KInGe in P-6m2 / MACE-MPA-0 (machine-learned potential) / heat of formation: -0.13 eV per atom
Pb3S2Se in C2/c, under biaxial strain of -1.6% in the (001) plane / PBEsol / volume: 26.2 Å3/atom